Simulation summary

According to DFT (r2SCAN), Mg15ZnS16 (space group P-42m) has a volumetric mass density of 2.18 g cm⁻³, a signed distance to the hull of all other phases (positive above) of 32 meV atom⁻¹ and an atomization energy per atom of 3.93 eV/atom.